Computed values

* Al5NbTi2 (No. 47): r²SCAN elastic Debye temperature 599.3 K